OH-terminated amorphous SiO₂ (4.1 OH nm⁻²), reaction O-H* + Ru(acac)3 → O-Ru(acac)2* + Hacac (Ru(acac)3 = tris(acetylacetonato)ruthenium) at a full inhibitor layer of (dimethylamino)trimethylsilane (bound by SiMe3(NMe2) + H* → SiC3H9* + C2H7N; 2.8 per nm²), less one molecule per cell,, slab cell with a surface area of 1.45 nm²
functional: r²SCAN+rVV10
remark: one patch of a glass that a learned potential made; the slab has a lower form
QTAIM charge of the reacting H atom at the transition state: 0.65 e
QTAIM charge of the reacting Ru atom at the transition state: 1.69 e